Q: What does r2SCAN meta-GGA give for LiI (P63/mmc)?
A: The density ρ is 3.455 g/cm³, the nearest-neighbor distance averaged over all atoms is 2.795 Å, the length of lattice vector a is 4.841 Å, the c-axis length is 6.340 Å and the ⟨dNN⟩ (I site, 5-fold coordination) is 2.945 Å.
As measured, it has a = 4.48 Å (hexagonal). As measured, LiI (NaCl structure, Fm-3m) has a density of 4.061 g/cm³ (298 K, X-ray density, X-ray diffraction).

Q: What does DFT-LDA give for Bi2As3P3S12 (Pm) (remark: doubtful: it includes the strain energy of another functional's geometry)?
A: The formation energy is -0.23 eV/atom.

Q: What does MGGAC give for BaSb2Te4 (R-3m)?
A: The me* is 0.23 m0.

Q: What does r2SCAN meta-GGA give for W2VB4 (Immm) (remark: without LO-TO splitting)?
A: The highest-frequency Γ mode without LO–TO splitting is 913 cm^-1.

Task: estimate the r2SCAN meta-GGA result for Ga3Al3P4Bi2 (Pmm2).
Answer: orientationally averaged effective hole mass (harmonic average) 0.199 m0

Q: What does DFT (PBEsol) give for LiInRuH6 (P312)?
A: The lowest zone-centre optic mode frequency (negative when imaginary) is 66.72 cm^-1, the average ε∞ is 5.498, the isotropically averaged refractive index n(λ → ∞) is 2.345 and the birefringence (ne − no) is -0.544.

Q: What does DFT (PBEsol) give for Pd2In3Mg2Sr (Cm)?
A: The formation energy is -0.52 eV/atom.

Task: estimate the DFT (PBEsol) result for Ag5Se (P-62m).
Answer: density of electronic states g(E) within roughly 0.2 eV on either side of the Fermi level 0.159 states/eV per atom, direction-averaged Drude plasma frequency 3.904 eV, ħω_p,ab 3.233 eV, unscreened plasma frequency along c 4.981 eV, directionally averaged resistivity–mean free path product 26.32 10⁻¹⁶ Ω m² and ρλ figure of merit for basal-plane transport 37.87 10⁻¹⁶ Ω m²